Compound & Functional & Remark & Standard deviation over sites of the filled Kohn-Sham defect level (charge -1, as a hydroxyl beside two trapped electrons) [eV] \\
\hline
interstitial H in amorphous In-Ga-Zn oxide (In:Ga:Zn = 2:3:1) & r2SCAN & a learned potential made the glass; not checked against measurements; leaves out levels buried in the valence band; some of its traps are shallow in r2SCAN, and may ionise in a larger cell & 0.44 \\